According to r2SCAN meta-GGA, Ti2Fe2Zn (Immm) has a net magnetic moment μ of 0.31 μB per atom.
At the r2SCAN meta-GGA level, ScGaAl (P-6m2) shows a spectral position of the reflectivity minimum of 510 nm and a minimum reflectance of the dip of 46 %.
At the HSE06 hybrid DFT level, ordered CuInTe0.5S1.5 (C2) shows a calculated VBM–CBM gap of 1.04 eV.
At the r2SCAN meta-GGA level, TiMnIrAl (I-4m2) shows a Ti 3d PDOS per atom integrated over occupied states of 2.9, a titanium 3d band centre (filled states only, valence band top at zero) of -2.43 eV, a Mn 3d PDOS per atom integrated over occupied states of 5.7, a manganese 3d band centre (filled states only, valence band top at zero) of -2.99 eV, an Ir 5d PDOS per atom integrated over occupied states of 8.0 and an iridium 5d band centre (filled states only, valence band top at zero) of -3.57 eV.
According to r2SCAN meta-GGA, Mg2Rh3In2 (R-3m) has an E_form of -0.46 eV atom⁻¹.
According to r2SCAN+rVV10, KMgRuCl6 (P312) has a K 3p PDOS per atom integrated over occupied states of 6.0, a potassium 3p band centre (filled states only, valence band top at zero) of -12.86 eV, a Ru 4d PDOS per atom integrated over occupied states of 6.5, a ruthenium 4d band centre (filled states only, valence band top at zero) of -2.27 eV, a Cl 3p PDOS per atom integrated over occupied states of 5.5 and a chlorine 3p band centre (filled states only, valence band top at zero) of -3.30 eV.
According to r2SCAN shifted to the HSE06 gap, KZnPO4 (Pna21) has a zero-frequency electronic refractive index of 1.57, an ε_inf of 2.46, a n at 589 nm of 1.58, a long-wavelength birefringence of 0.012, an optical birefringence at 589 nm of 0.013 and an Abbe number of 72.
At the r2SCAN+rVV10 level, Ca2GaGeAs (P2_1/m) shows a lightness in the CIE L*a*b* color space of 69, a redness (a*) of 3, a b* coordinate in CIELAB colour space of -2 and a CIELAB chroma of 4.